Calculated properties

## Sn$_{4}$AuIr (No. 123), (101) surface, d$_{slab}$ = 15.0 Å
HISS results
calculated band gap: 0.00 eV

## Mo2O3 (R-3c)
HSE06 results
calculated band gap: 0.00 eV

## Cs$_{2}$Po$_{5}$ (No. 12), (001) surface, d$_{slab}$ = 5.3 Å
HSEsol results
calculated band gap: 1.08 eV

## Y4SiPTe2 (P2/m, no. 10)
revTPSS results
calculated band gap: 0.00 eV